Experiment gives NbIr (CuAu type, P4/mmm) a bulk modulus of 301 GPa.
Q: What does r²SCAN give for NbIr (#51)?
A: The bulk elastic modulus is 272 GPa.